Computed values

wurtzite ZnO [P6₃mc, no. 186], Mo-on-Zn substitution, net charge +4 e by DFT-r2SCAN => off-center displacement of Mo 0.04 Å
clean β-Si₃N₄(0001) slab, Si atom (in C3H9Si; bonded to 3 C, and to N of the surface) of the adsorbed product of the step SiMe3(NMe2) → SiMe3* + NMe2*, adsorbate coverage of 0.67 per nm² by HSE06 ΔSCF on r2SCAN+rVV10 geometries (remark: its lab check passed, but had no case like this; the surface is metastable, as it has a lower form; the product may have lower forms) => Si 2p3/2 XPS binding energy referred to the vacuum level of the surface before adsorption and calibrated to a single measured peak 106.67 eV, Si 2p3/2 binding energy shift relative to the substrate peak -0.14 eV
amorphous InGaZnO4 of low density (4.75 g/cm³), 11 O atoms (those within 4 Å of the defect) at interstitial H (charge -1; as H on metal; nearest metals Ga at 1.7 Å, In at 2.0 Å, In at 2.4 Å, In at 3.2 Å and Ga at 3.4 Å) by DFT-r2SCAN (remark: not checked against measurements; a learned potential made the glass; usually not the lowest form at this charge; without the cell's charged background, about 0.2 eV higher per unit of positive charge) => mean O 1s binding energy shift in the initial-state approximation, relative to the same atoms without the defect -0.32 eV
CHC(O)CC(C)O* + O* → CC(O)CC(C)O* + OH* on Mo(321) by harmonic transition-state theory on r2SCAN+rVV10//rev-vdW-DF2 (remark: the same calculation in rev-vdW-DF2 missed its lab check on barriers) => log10 of the site-normalized forward rate constant in s⁻¹ at unit coverages, 200 °C -3.4, log10 of the site-normalized forward rate constant in s⁻¹ at unit coverages, 300 °C -0.4, log10 of the site-normalized forward rate constant in s⁻¹ at unit coverages, 400 °C 1.6, log10 of the reverse rate coefficient in s⁻¹ per surface site at 300 °C, for unit coverages of the reacting species 6.5
freestanding HfO₂ membrane with (100) faces and 8 cation layers, derived from the polar oIII polymorph (Pca2_1), polar axis: c, adsorbed H₂O: 2 per face, cell area: 25 Å² by LDA on r2SCAN+rVV10 geometries (remark: not checked against measurements; sensitive to the arrangement of H) => abs. face-to-face vacuum-level offset 0.00 eV
bare Ru(0001) versus amorphous HfO2 with 6.7 OH per nm², initial uptake of tetrakis(dimethylamido)hafnium after the inhibitor butanal (100 Pa; a full layer wherever it stays), precursor at 10 Pa by transition-state theory on optB88-vdW//r2SCAN+rVV10 (no better than guessing on published processes) (remark: r2SCAN+rVV10 missed its lab check on sticking probabilities; first steps on ideal surfaces, not a film's selectivity; one patch of a glass that a learned potential made; this approach missed its lab check on selectivity; uptake on HfO2 is rough; uptake on Ru(0001) may be too high) => log10 of the ratio of the uptake rate on Ru(0001) to that on HfO₂ at 150 °C -14.3, log10 of the ratio of the uptake rate on Ru(0001) to that on HfO₂ at 250 °C -13.6, log10 of the ratio of the uptake rate on Ru(0001) to that on HfO₂ at 350 °C -13.1
a-SiO₂ (4.1 OH/nm²), MoO2Cl2 adsorbed on a full inhibitor layer of butanoic acid (bound by nPrCOOH + OH* → C4H7O2* + H2O; 3.4 per nm²), A = 1.45 nm², P = 10 Pa by transition-state theory on r2SCAN+rVV10 (remark: not checked against measurements; one patch of a glass that a learned potential made; the slab has a lower form; with estimated vibrations) => lg θ_eq for molecular adsorption at 400 °C, with no reactions considered -8.0
adsorbate-free Cu(111), surface Cu atom (bonded to 9 Cu, and to Cl of the adsorbate; level with the adsorbate-free surface's top heavy atom; one of 4 alike) beside intact adsorbed MoCl5, adsorbate coverage of 1.14 per nm² by r2SCAN+rVV10 => d_min(Cu–Cu) 2.49 Å, maximum Cu–Cu bond length 2.56 Å, bond length between surface Cu and adsorbate Cl 2.42 Å
hydroxylated α-Al₂O₃(0001) slab carrying 15.3 bridging OH groups per square nanometer of surface, surface Al atom (bonded to 5 O, and to F of the adsorbate; 1.3 Å below the adsorbate-free surface's top heavy atom; one of 2 alike) beside reacted SnF4 (split into F3HOSn (with OH from the slab, on O) and F (on Al)), adsorbate coverage of 0.73 per nm² by r2SCAN on r2SCAN+rVV10 geometries (remark: other products may be lower) => net Bader charge of the aluminum atom in the ground state 2.52 e, q_Bader(Al) with the core hole (hole charge included) 2.99 e, range (max − min) of Al 2p3/2 shifts over like atoms in the initial-state approximation 0.08 eV
amorphous SiO₂ with one OH group per six Si atoms (Si₃₆O₇₅H₆ model), one H2 molecule, lowest-energy interstitial site of one cell, centre 2.91 Å from the nearest pristine host atom, shortest nonbonded contact H···H 2.71 Å by rev-vdW-DF2 on r2SCAN+rVV10 geometries (remark: not checked against measurements; the glass is a bond-switching model) => ΔE_sol (free gas → dissolved state, negative if exothermic) -0.14 eV
CH₃NH on Ru/Si-terminated RuSi(110) (CsCl prototype) by rev-vdW-DF2 => shortest interfacial N–Si bond, adsorbate N to surface Si 1.84 Å, shortest interfacial N–Ru bond, adsorbate N to surface Ru 2.27 Å, adsorbate C–H bond length 1.10 Å, adsorbate C–N bond length 1.48 Å, adsorbate N–H bond length 1.02 Å
nonpolar orthorhombic Pbcn polymorph of HfO₂ at an Mg cation fraction of 3.12% and a compensating O-vacancy site fraction of 1.56%, +3% biaxial strain relative to the polar phase's (111) plane, lowest-energy orientation for this phase, one Hf₃₁MgO₆₃ SQS cell by HSE06 on r2SCAN+rVV10 geometries (remark: not checked against measurements) => film energy relative to the polar orthorhombic phase (Pca2_1) film -13.9 meV per formula unit
Hf(NEtMe)4 adsorbed on bare Ru(0001), coverage 0.63 per nm², intact by r2SCAN+rVV10 => closest bonding distance of adsorbate Hf to surface Ru 2.83 Å, closest bonding distance of adsorbate N to surface Ru 2.22 Å, closest bonding distance of adsorbate H to surface Ru 2.07 Å, largest Hf-N bond length change upon adsorption 0.130 Å, largest C-H bond length change upon adsorption 0.030 Å, largest C-N bond length change upon adsorption 0.025 Å
amorphous Ga2O3, O atom (neighbours Ga at 1.82 Å (which has 4 O), Ga at 1.87 Å (5 O), Ga at 1.94 Å (5 O); 3.14 Å from the defect) at an O vacancy (charge +2; the missing O was bonded to 3 Ga; nearest metals Ga at 1.8 Å, Ga at 2.2 Å, Ga at 2.4 Å, Ga at 2.4 Å and Ga at 3.2 Å) by DFT-r2SCAN (remark: not checked against measurements; a learned potential made the glass; includes a lasting rearrangement of the glass; without the cell's charged background, about 0.2 eV higher per unit of positive charge; with the core hole its sign may differ) => O 1s binding energy shift in the initial-state approximation, relative to the O mean in the pristine film 0.27 eV, initial-state O 1s core-level shift (CLS) from the same atom's binding energy in the pristine structure 0.72 eV
gas-phase dissociation tBu-amd⁻ → (CH3)3CNCNC(CH3)3 + CH3⁻, parent molecule: the neutral radical of the N,N'-di-tert-butylacetamidinato ligand by ωB97M-V//ωB97X-D3(BJ) (remark: not checked against measurements) => D(0 K) 2.56 eV
gas-phase reaction GaI → Ga + I by a collision-limit estimate on ωB97M(2)//PBE0-D3(BJ) (remark: not checked against measurements; spin-orbit coupling is treated only roughly) => log10 of the upper-bound first-order rate constant (s⁻¹) in the high-pressure limit at 200 °C -22.2, log10 of the upper-bound first-order rate constant (s⁻¹) in the high-pressure limit at 300 °C -15.8, log10 of the upper-bound first-order rate constant (s⁻¹) in the high-pressure limit at 400 °C -11.3
O vacancy near the interface of SiO₂ on polar GaN surfaces, a-SiO₂/GaN(0001) Ga-face, interface 1, 0.7 Å into the a-SiO₂, site bonded to 2 Ga and 1 Si by DFT-r2SCAN (remark: one site in one model; a metastable level in HSE06; the same calculation in HSE06 missed its lab check) => Fermi level position above the GaN VBM where the stable charge state changes between +2 and +1 1.37 eV, Fermi level position above the GaN VBM where the stable charge state changes between +1 and 0 0.98 eV
In-Ga-Zn oxide (amorphous, 1:3:6 metal atomic ratio), In atom (neighbours O at 2.08, 2.10, 2.19, 2.23, 2.25 and 2.30 Å; nearest metal Ga at 3.02 Å; 5.0 Å from the defect) at an O vacancy (charge +1; the missing O was bonded to 1 Ga and 2 Zn; nearest metals Zn at 1.7 Å, Ga at 1.7 Å, Zn at 2.3 Å, Zn at 2.6 Å and Ga at 3.3 Å) by LAK on r2SCAN geometries (remark: not checked against measurements; a learned potential made the glass; the isotropic part lacks core polarization; this form is never the stable one in HSE06) => isotropic hyperfine interaction with the indium-115 nucleus 22.8 MHz, ¹¹⁵In HFCC (smallest-magnitude principal component) 21.4 MHz, principal hyperfine parameter A_ii of ¹¹⁵In (second largest in magnitude) 21.7 MHz, A_max(¹¹⁵In) (hyperfine principal value of largest magnitude) 25.3 MHz
amorphous In-Ga-Zn oxide (In:Ga:Zn = 3:1:1), O atom (bonded to 3 In; 2.71 Å from the defect) at interstitial H (charge -1; as a hydroxyl; nearest metals In at 2.5 Å, Zn at 2.7 Å, In at 2.7 Å, In at 2.8 Å and In at 3.1 Å) by LAK on r2SCAN geometries (remark: such values missed their lab check; a learned potential made the glass; it may ionize in a larger cell; metals trap two of the electrons, and in HSE06 such forms are almost never as stable as charge +1; includes a lasting rearrangement of the glass) => ¹⁷O quadrupole coupling constant (C_Q) 4.71 MHz
amorphous In-Ga-Zn oxide (In:Ga:Zn = 1:1:4), O atom (bonded to 1 Ga and 3 Zn; to 1 In, 1 Ga and 2 Zn without the defect; 3.07 Å from the defect) at interstitial H (charge -1; as a hydroxyl; nearest metals Zn at 2.2 Å, Zn at 2.3 Å, In at 2.5 Å, Zn at 2.7 Å and Zn at 2.9 Å) by HSE06 on r2SCAN geometries (remark: such values missed their lab check; a learned potential made the glass; metals trap two of the electrons, and in HSE06 such forms are almost never as stable as charge +1; includes a lasting rearrangement of the glass; the sign means little, as η is near 1) => ¹⁷O quadrupole coupling constant (C_Q) -2.91 MHz
initially bare Ir(111), after adsorbing 7.9 S per nm², reaction S(g) → S(surface), 0.76 nm² cell by rev-vdW-DF2//r2SCAN+rVV10 (remark: r2SCAN+rVV10 missed its lab check) => mean reaction energy between zero coverage and this coverage -4.86 eV
H/Si(100)-(2×1) at one H per dimer atom, reaction H2 → H* + H* (opening one of the surface's Si-Si bonds), A = 1.18 nm², P = 10 Pa by transition-state theory on r2SCAN+rVV10 (remark: this method missed its lab check on barriers) => Arrhenius activation energy of the reaction from the adsorbed state at 250 °C 2.50 eV, log₁₀ of the Arrhenius prefactor for the surface reaction starting from the adsorbed state, in s⁻¹, at 250 °C 10.6, log k (base 10, k in s⁻¹) for the surface reaction from the adsorbed state at 250 °C -13.5, log10 k_r (reverse reaction, k_r in s⁻¹) at 250 °C -12.5, lg of the reactive collision probability at the surface at 250 °C -26.3
AlF₃ (amorphous), reaction Al* + 3 F* + H(Me2amd)(g) → Al vacancy + AlF2(Me2amd)(g) + HF(g) (Me2amd = N,N'-dimethylacetamidinate) at a top Al atom (originally bonded to 5 F), 1.39 nm² surface cell by r2SCAN+rVV10 (remark: this method missed its lab check on which materials etch; one site of one small amorphous model) => overall energy of reaction per atom etched 3.98 eV
tetragonal (P42/nmc) Hf0.5Zr0.5O2 with Be on 3.12% of the cation sites and compensating vacancies on 1.56% of the O sites, clamped to the polar phase's (001) plane at +2% biaxial strain, in its own lowest orientation, one quasi-random Zr16Hf15BeO63 cell by r2SCAN+rVV10 (remark: the tetragonal cell is distorted, and is tetragonal only on average) => mean q_B(Be) 1.76 e, mean q_B(Hf) 2.73 e, mean q_B(Zr) 2.69 e, mean q_B(O) -1.36 e